{"compound": "non-crystalline InGaZnO4 formed by cooling at 3 kelvin per picosecond", "system": "O atom (bonded to 1 In and 2 Zn; 3.76 Å from the defect) at an O vacancy (charge +2; the missing O was bonded to 1 In, 1 Ga and 2 Zn; nearest metals Zn at 2.1 Å, Zn at 2.3 Å, In at 2.5 Å, Zn at 3.0 Å and Ga at 3.1 Å)", "method": "DFT (r2SCAN)", "remark": "such values missed their lab check; a learned potential made the glass; includes a lasting rearrangement of the glass", "quadrupole coupling C_Q of ¹⁷O [MHz]": 3.08, "field-gradient asymmetry η": 0.22}